Calculated properties

formula & space group & system & functional & remark & result \\
\hline
MgCr₅S₈ & I4̄m2 & - & PBEsol+DMFT & - & largest lasting magnetic moment of any d shell in the paramagnetic regime 3.898 Bohr magnetons; largest instantaneous d-shell magnetic moment 4.039 Bohr magnetons \\
Pt₄S₅Te₃ & Pm & nanosheet, 2-layer slab & DFT-LDA & doubtful & work function φ 4.72 eV \\